With scalar-relativistic ωB97M-V, we obtain for an isolated pair of neutral P and Os atoms (lowest electronic state found, relative to the separate atoms) (remark: not checked against measurements) an interaction energy at a separation of 0.25 Å of 10550.0 eV, an interaction energy at a separation of 0.3 Å of 6731.9 eV, an interaction energy at a separation of 0.35 Å of 4512.8 eV, an interaction energy at a separation of 0.4 Å of 3134.3 eV, an interaction energy at a separation of 0.45 Å of 2219.2 eV and an interaction energy at a separation of 0.5 Å of 1597.3 eV.

With scalar-relativistic MP2, we obtain for an isolated neutral Rb–La atom pair (lowest electronic state found, relative to the separate atoms) (remark: not checked against measurements) an interaction energy at a separation of 2.6 Å of 1.201 eV, an interaction energy at a separation of 2.8 Å of 0.450 eV, an interaction energy at a separation of 3 Å of 0.335 eV and an interaction energy at a separation of 3.25 Å of 0.100 eV.

With scalar-relativistic PBE0, we obtain for an isolated neutral P–Mo atom pair (lowest electronic state found, relative to the separate atoms) (remark: not checked against measurements) an interaction energy at a separation of 1.8 Å of -1.233 eV and an interaction energy at a separation of 2 Å of -2.773 eV.

With scalar-relativistic CCSD(T), we obtain for an isolated pair of neutral Sc and Cu atoms (lowest electronic state found, relative to the separate atoms) (remark: not checked against measurements) an interaction energy at a separation of 0.6 Å of 567.8 eV, an interaction energy at a separation of 0.7 Å of 315.0 eV, an interaction energy at a separation of 0.8 Å of 187.1 eV, an interaction energy at a separation of 0.9 Å of 116.1 eV, an interaction energy at a separation of 1.6 Å of 4.450 eV and an interaction energy at a separation of 1.8 Å of 1.269 eV.

With scalar-relativistic MP2, we obtain for an isolated neutral K–Sc atom pair (lowest electronic state found, relative to the separate atoms) (remark: not checked against measurements) an interaction energy at a separation of 0.5 Å of 877.6 eV, an interaction energy at a separation of 0.7 Å of 332.5 eV, an interaction energy at a separation of 0.8 Å of 205.2 eV, an interaction energy at a separation of 0.9 Å of 129.7 eV, an interaction energy at a separation of 1 Å of 88.20 eV and an interaction energy at a separation of 1.1 Å of 63.10 eV.

With scalar-relativistic Hartree-Fock, we obtain for an isolated neutral In–W atom pair (lowest electronic state found, relative to the separate atoms) (remark: not checked against measurements) an interaction energy at a separation of 0.9 Å of 440.5 eV and an interaction energy at a separation of 1 Å of 277.8 eV.

Calculations on an isolated neutral Mg–Tc atom pair (lowest electronic state found, relative to the separate atoms) with scalar-relativistic MP2 (remark: not checked against measurements) yield an interaction energy at a separation of 0.6 Å of 564.2 eV, an interaction energy at a separation of 0.8 Å of 218.3 eV, an interaction energy at a separation of 1 Å of 94.69 eV, an interaction energy at a separation of 1.1 Å of 62.16 eV, an interaction energy at a separation of 1.2 Å of 40.46 eV and an interaction energy at a separation of 1.3 Å of 26.78 eV.

With scalar-relativistic PBE0, we obtain for an isolated pair of neutral B and Cr atoms (lowest electronic state found, relative to the separate atoms) (remark: not checked against measurements) an interaction energy at a separation of 1.4 Å of 1.430 eV, an interaction energy at a separation of 1.5 Å of 0.409 eV and an interaction energy at a separation of 1.6 Å of -0.194 eV.